{"compound": "ZnSiO3", "space_group": "#63", "experiment": "ZnSiO3 (orthorhombic, Pbca): formation enthalpy = -1232 kJ/mol", "method": "r2SCAN+D3(BJ)", "remark": "doubtful: it includes the strain energy of another functional's geometry", "energy of formation [eV/atom]": -2.19}